Computed values

trigonal In6P2AsSb3 (space group P3m1, no. 156) was studied in DFT (PBEsol) (remark: without LO-TO splitting), where its highest phonon wavenumber at q = 0 (without LO–TO splitting) equals 299 cm^-1.

monoclinic ordered CdS0.75Te0.25 (space group Cm, no. 8) (uniaxial [100] strain of -1.5%) was studied in DFT (PBEsol) (remark: without LO-TO splitting), where its highest phonon wavenumber at q = 0 (without LO–TO splitting) equals 280 cm^-1.